Simulation summary

[transition-state theory with Eckart tunneling on ωB97M-V//ωB97X-D3(BJ)] SnCl4 + Al(C2H5)3 → Sn(C2H5)Cl3 + Al(C2H5)2Cl (gas-phase ligand exchange) (remark: not checked against measurements; overstated, as the saddle lies below the reactants): log10 k_HPL at 100 °C (k in cm³/molecule/s) = -14.2, log10 k_HPL at 200 °C (k in cm³/molecule/s) = -14.5, log10 k_HPL at 300 °C (k in cm³/molecule/s) = -14.6, log10 k_HPL at 400 °C (k in cm³/molecule/s) = -14.7
[transition-state theory with Eckart tunneling on r2SCAN-D4//ωB97X-D3(BJ)] CrO2Cl2 + Zn(C2H5)2 → CrO2(C2H5)Cl + Zn(C2H5)Cl (gas-phase ligand exchange) (remark: not checked against measurements): log10 k_HPL at 100 °C (k in cm³/molecule/s) = -16.5, log10 k_HPL at 200 °C (k in cm³/molecule/s) = -16.3, log10 k_HPL at 300 °C (k in cm³/molecule/s) = -16.2, log10 k_HPL at 400 °C (k in cm³/molecule/s) = -16.1
[transition-state theory with Eckart tunneling on PW6B95-D3(BJ)//ωB97X-D3(BJ)] the gas-phase protolysis CoCp(CO)2 + CH3OH → Co(CH3O)(CO)2 + CpH (remark: the same calculation in ωB97M-V missed its lab check on rates; needs a change of spin, so may be far slower): log10 k (k in cm³ molecule⁻¹ s⁻¹, 100 °C, triplet path, high-pressure limit) = -30.2, log10 k (k in cm³ molecule⁻¹ s⁻¹, 200 °C, triplet path, high-pressure limit) = -26.6, log10 k (k in cm³ molecule⁻¹ s⁻¹, 300 °C, triplet path, high-pressure limit) = -24.2, log10 k (k in cm³ molecule⁻¹ s⁻¹, 400 °C, triplet path, high-pressure limit) = -22.5
[transition-state theory with Eckart tunneling on r2SCAN-D4//ωB97X-D3(BJ)] MoOCl4 + Al(CH3)3 → MoO(CH3)Cl3 + Al(CH3)2Cl (gas-phase ligand exchange) (remark: not checked against measurements; overstated, as the saddle lies below the reactants): log10 k_HPL at 100 °C (k in cm³/molecule/s) = -11.4, log10 k_HPL at 200 °C (k in cm³/molecule/s) = -12.2, log10 k_HPL at 300 °C (k in cm³/molecule/s) = -12.8, log10 k_HPL at 400 °C (k in cm³/molecule/s) = -13.1
[transition-state theory with Eckart tunneling on PBE0-D3(BJ)//ωB97X-D3(BJ)] the gas-phase reaction HfCpCl3 + Si(OH)3(Si(OH)3) → Hf(Si(OH)3)CpCl2 + SiCl(OH)3, second reactant: a molecular model of an oxygen vacancy, which is an Si-Si bond; surface modeled: silica (remark: not checked against measurements; another of the model's groups binds in the highest saddle, which may lie too low; a far lower saddle may exist): log10 k_HPL at 100 °C (k in cm³/molecule/s) = -25.0, log10 k_HPL at 200 °C (k in cm³/molecule/s) = -23.7, log10 k_HPL at 300 °C (k in cm³/molecule/s) = -22.9, log10 k_HPL at 400 °C (k in cm³/molecule/s) = -22.2
[transition-state theory with Eckart tunneling on r2SCAN-D4//ωB97X-D3(BJ)] the gas-phase protolysis Ga(C2H5)3 + N2H4 → Ga(NH2NH)(C2H5)2 + C2H6 (remark: the same calculation in ωB97M-V missed its lab check on rates): log10 k_HPL at 100 °C (k in cm³/molecule/s) = -20.1, log10 k_HPL at 200 °C (k in cm³/molecule/s) = -19.0, log10 k_HPL at 300 °C (k in cm³/molecule/s) = -18.2, log10 k_HPL at 400 °C (k in cm³/molecule/s) = -17.6
[transition-state theory with Eckart tunneling on PBE0-D3(BJ)//ωB97X-D3(BJ)] gas-phase reaction Mo(cyclo[CH2CHCHCHCHCHCH])(CO)2 + C6H5OH → MoH(cyclo[CH2CHCHCHCHCHCH])(OC6H5)(CO)2, second reactant: a molecular model of a phenolic hydroxyl; surface modeled: an oxidised carbon mask, or a resist (remark: not checked against measurements): log10 k_HPL at 100 °C (k in cm³/molecule/s) = -15.8, log10 k_HPL at 200 °C (k in cm³/molecule/s) = -15.9, log10 k_HPL at 300 °C (k in cm³/molecule/s) = -15.9, log10 k_HPL at 400 °C (k in cm³/molecule/s) = -15.8
[transition-state theory with Eckart tunneling on PBE0-D3(BJ)//ωB97X-D3(BJ)] vapor-phase conversion of VOCl3 and CO to VCl3 and CO2 via oxygen transfer (remark: the same calculation in ωB97M-V missed its lab check on rates; spin-contaminated; part of the path wasn't followed, so the barrier may be higher; needs a change of spin, so may be far slower): log10 of the singlet-channel high-pressure limiting rate coefficient in cm³ molecule⁻¹ s⁻¹ at 100 °C = -29.7, log10 of the singlet-channel high-pressure limiting rate coefficient in cm³ molecule⁻¹ s⁻¹ at 200 °C = -26.0, log10 of the singlet-channel high-pressure limiting rate coefficient in cm³ molecule⁻¹ s⁻¹ at 300 °C = -23.7, log10 of the singlet-channel high-pressure limiting rate coefficient in cm³ molecule⁻¹ s⁻¹ at 400 °C = -22.0
[transition-state theory with Eckart tunneling on ωB97M-V//ωB97X-D3(BJ)] gas-phase reaction MoH2Cp2 + Si(OH)4 → MoH2(OSi(OH)3)Cp + CpH, second reactant: a molecular model of a silanol, in a model with no Si-H; surface modeled: silica (remark: not checked against measurements; part of the path wasn't followed, so the barrier may be higher): log10 k_HPL at 100 °C (k in cm³/molecule/s) = -37.7, log10 k_HPL at 200 °C (k in cm³/molecule/s) = -33.1, log10 k_HPL at 300 °C (k in cm³/molecule/s) = -30.1, log10 k_HPL at 400 °C (k in cm³/molecule/s) = -27.9
[transition-state theory with Eckart tunneling on ωB97M-V//ωB97X-D3(BJ)] the gas-phase oxidative addition RhCl(PF3)2 + HCl → RhHCl2(PF3)2 (remark: this method missed its lab check on rates; overstated, as the saddle lies below the reactants; may be far slower at low pressure): log10 k_HPL at 100 °C (k in cm³/molecule/s) = -12.5, log10 k_HPL at 200 °C (k in cm³/molecule/s) = -12.6, log10 k_HPL at 300 °C (k in cm³/molecule/s) = -12.7, log10 k_HPL at 400 °C (k in cm³/molecule/s) = -12.7
[transition-state theory with Eckart tunneling on ωB97M-V//ωB97X-D3(BJ)] the gas-phase reaction MoH2Cp2 + HOSiH2OSiH2OH → MoH(OSiH2OSiH2OH)Cp2 + H2, path: proton relay through the neighboring OH; second reactant: a molecular model of a pair of neighbouring silanols; surface modeled: silica (remark: not checked against measurements; the direct proton transfer may be lower): log10 k_HPL at 100 °C (k in cm³/molecule/s) = -38.3, log10 k_HPL at 200 °C (k in cm³/molecule/s) = -33.7, log10 k_HPL at 300 °C (k in cm³/molecule/s) = -30.6, log10 k_HPL at 400 °C (k in cm³/molecule/s) = -28.5
[transition-state theory with Eckart tunneling on r2SCAN-D4//ωB97X-D3(BJ)] gas-phase reaction SiCl(CH3)3 + SiH3NHSiH3 → Si(CH3)3(N(SiH3)2) + HCl, second reactant: a molecular model of an imide bridge; surface modeled: silicon nitride (remark: not checked against measurements): log10 k_HPL at 100 °C (k in cm³/molecule/s) = -33.7, log10 k_HPL at 200 °C (k in cm³/molecule/s) = -29.9, log10 k_HPL at 300 °C (k in cm³/molecule/s) = -27.4, log10 k_HPL at 400 °C (k in cm³/molecule/s) = -25.6
[transition-state theory with Eckart tunneling on ωB97M-V//ωB97X-D3(BJ)] the gas-phase reaction MoOF4 + Si(OH)(OSiH3)3 → MoO(OH)F3 + SiF(OSiH3)3, second reactant: a molecular model of a lone silanol; surface modeled: silica (remark: not checked against measurements): log10 k_HPL at 100 °C (k in cm³/molecule/s) = -18.9, log10 k_HPL at 200 °C (k in cm³/molecule/s) = -18.5, log10 k_HPL at 300 °C (k in cm³/molecule/s) = -18.1, log10 k_HPL at 400 °C (k in cm³/molecule/s) = -17.9
[transition-state theory with Eckart tunneling on PBE0-D3(BJ)//ωB97X-D3(BJ)] NbF5 + Al(CH3)3 → Nb(CH3)F4 + Al(CH3)2F (gas-phase ligand exchange) (remark: not checked against measurements; in ωB97M-V at 300 °C it's limited by collisions, so only an upper bound; overstated, as the saddle lies below the reactants): log10 k_HPL at 100 °C (k in cm³/molecule/s) = -9.5, log10 k_HPL at 200 °C (k in cm³/molecule/s) = -9.5, log10 k_HPL at 300 °C (k in cm³/molecule/s) = -9.5, log10 k_HPL at 400 °C (k in cm³/molecule/s) = -9.7
[transition-state theory with Eckart tunneling on r2SCAN-D4//ωB97X-D3(BJ)] protonolysis reaction SiH(CH3)3(g) + HCOOH(g) → Si(CH3)3(OCHO)(g) + H2(g) (remark: the same calculation in ωB97M-V missed its lab check on rates): log10 k_HPL at 100 °C (k in cm³/molecule/s) = -27.8, log10 k_HPL at 200 °C (k in cm³/molecule/s) = -25.0, log10 k_HPL at 300 °C (k in cm³/molecule/s) = -23.2, log10 k_HPL at 400 °C (k in cm³/molecule/s) = -21.8
[transition-state theory with Eckart tunneling on r2SCAN-D4//ωB97X-D3(BJ) (ωB97X-V for some structures)] the gas-phase ligand exchange MoF6 + TiCl4 → MoClF5 + TiCl3F (remark: not checked against measurements): log10 k_HPL at 100 °C (k in cm³/molecule/s) = -20.9, log10 k_HPL at 200 °C (k in cm³/molecule/s) = -19.6, log10 k_HPL at 300 °C (k in cm³/molecule/s) = -18.7, log10 k_HPL at 400 °C (k in cm³/molecule/s) = -18.1
[transition-state theory with Eckart tunneling on CCSD(T)//ωB97X-D3(BJ)] AlH(CH3)2 + SiH4 → AlH(SiH3)(CH3) + CH4 (silylation, gas phase) (remark: not checked against measurements): log10 k_HPL at 100 °C (k in cm³/molecule/s) = -31.9, log10 k_HPL at 200 °C (k in cm³/molecule/s) = -27.9, log10 k_HPL at 300 °C (k in cm³/molecule/s) = -25.2, log10 k_HPL at 400 °C (k in cm³/molecule/s) = -23.3
[transition-state theory with Eckart tunneling on CCSD(T)//ωB97X-D3(BJ)] the gas-phase protolysis Al(C2H5)3 + HCl → Al(C2H5)2Cl + C2H6 (remark: the same calculation in ωB97M-V missed its lab check on rates; overstated, as the saddle lies below the reactants): log10 k_HPL at 100 °C (k in cm³/molecule/s) = -13.4, log10 k_HPL at 200 °C (k in cm³/molecule/s) = -13.3, log10 k_HPL at 300 °C (k in cm³/molecule/s) = -13.3, log10 k_HPL at 400 °C (k in cm³/molecule/s) = -13.2
[transition-state theory with Eckart tunneling on PW6B95-D3(BJ)//ωB97X-D3(BJ)] gas-phase reaction Hf(MeCp)2(CH3)2 + cyclo[NHSiH2NHSiH2] → Hf(cyclo[NSiH2NHSiH2])(MeCp)2(CH3) + CH4, second reactant: a molecular model of a silazane ring of two Si; surface modeled: silicon nitride (remark: not checked against measurements; a structure keeps a stray imaginary mode): log10 k_HPL at 100 °C (k in cm³/molecule/s) = -22.0, log10 k_HPL at 200 °C (k in cm³/molecule/s) = -21.0, log10 k_HPL at 300 °C (k in cm³/molecule/s) = -20.3, log10 k_HPL at 400 °C (k in cm³/molecule/s) = -19.7
[transition-state theory with Eckart tunneling on ωB97M-V//ωB97X-D3(BJ)] gas-phase protolysis Rh(cod)Cp + HCl → Rh(cod)Cl + CpH, cod: 1,5-cyclooctadiene (remark: this method missed its lab check on rates): log10 k_HPL at 100 °C (k in cm³/molecule/s) = -25.9, log10 k_HPL at 200 °C (k in cm³/molecule/s) = -23.3, log10 k_HPL at 300 °C (k in cm³/molecule/s) = -21.6, log10 k_HPL at 400 °C (k in cm³/molecule/s) = -20.4
[transition-state theory with Eckart tunneling on ωB97M-V//ωB97X-D3(BJ)] gas-phase oxidative addition Pt(CH3)2(cod) + H2O → PtH(CH3)2(cod)(OH), cod: 1,5-cyclooctadiene (remark: this method missed its lab check on rates; may be far slower at low pressure): log10 k_HPL at 100 °C (k in cm³/molecule/s) = -40.4, log10 k_HPL at 200 °C (k in cm³/molecule/s) = -34.7, log10 k_HPL at 300 °C (k in cm³/molecule/s) = -30.9, log10 k_HPL at 400 °C (k in cm³/molecule/s) = -28.3
[transition-state theory with Eckart tunneling on PBE0-D3(BJ)//ωB97X-D3(BJ)] protonolysis reaction BCl3(g) + CH3CH(CH3)OH(g) → BCl2OCH(CH3)2(g) + HCl(g) (remark: the same calculation in ωB97M-V missed its lab check on rates): log10 k_HPL at 100 °C (k in cm³/molecule/s) = -16.2, log10 k_HPL at 200 °C (k in cm³/molecule/s) = -15.9, log10 k_HPL at 300 °C (k in cm³/molecule/s) = -15.7, log10 k_HPL at 400 °C (k in cm³/molecule/s) = -15.5
[transition-state theory with Eckart tunneling on PBE0-D3(BJ)//ωB97X-D3(BJ)] gas-phase oxidative addition IrCp(CO) + NH3 → IrH(NH2)Cp(CO) (remark: the same calculation in ωB97M-V missed its lab check on rates; needs a change of spin, so may be far slower; overstated, as the saddle lies below the reactants; may be far slower at low pressure; strong spin-orbit coupling is left out): log10 of the singlet-channel high-pressure limiting rate coefficient in cm³ molecule⁻¹ s⁻¹ at 100 °C = -9.3, log10 of the singlet-channel high-pressure limiting rate coefficient in cm³ molecule⁻¹ s⁻¹ at 200 °C = -9.4, log10 of the singlet-channel high-pressure limiting rate coefficient in cm³ molecule⁻¹ s⁻¹ at 300 °C = -9.9, log10 of the singlet-channel high-pressure limiting rate coefficient in cm³ molecule⁻¹ s⁻¹ at 400 °C = -10.4
[transition-state theory with Eckart tunneling on PW6B95-D3(BJ)//ωB97X-D3(BJ)] gas-phase reaction SiCl(CH3)3 + cyclo[OSiH2OSiH2OSiH2OSiH2] → Si(CH3)3(OSiH2OSiH2OSiH2OSiH2Cl), second reactant: a molecular model of a siloxane ring of four Si; surface modeled: silica (remark: not checked against measurements): log10 k_HPL at 100 °C (k in cm³/molecule/s) = -34.4, log10 k_HPL at 200 °C (k in cm³/molecule/s) = -30.5, log10 k_HPL at 300 °C (k in cm³/molecule/s) = -28.0, log10 k_HPL at 400 °C (k in cm³/molecule/s) = -26.1